{"compound": "AgW(PO4)2", "space_group": "C2/m", "method": "r2SCAN+U", "hole effective mass at 2 degrees from the direction perpendicular to the ab plane [m0]": 2.6, "mh at 2° to [100] [m0]": 9.8, "hole effective mass along the b axis [m0]": 19}
{"compound": "andalusite-type Al₂GeO₅", "method": "r²SCAN", "hole effective mass along the b axis [m0]": 2.0, "effective hole mass parallel to a [m0]": 3.0, "mh* along c [m0]": 11}